DFT results

Formula & System & Method & Nearest-neighbour distance dNN of Ce (neighbour: N), charge -2 [Å] & Δr(Ce) from the lattice site, q = -2 [Å] \\
\hline
beta-N₄Si₃ & cerium replacing silicon (Ce_{Si}) & HSE06 & 2.29 & 2.30 \\